[r2SCAN with HSE06's shift] non-crystalline 56.2Ta2O5–34.7BaO–9.1Bi2O3 (mol%) (remark: a learned potential made the glass): theoretical optical band gap (Tauc) = 4.56 eV, refractive index at a wavelength of 633 nm = 2.046